DFT results

DD-RSH-CAM predicts that Ra3SrS4 in Cmmm, no. 65 has a theoretical band gap of 4.04 eV.
HSE06 predicts that La2InGa3Al4 in Amm2, no. 38 (+1.6% uniaxial strain along [001]) has a theoretical band gap of 0.00 eV.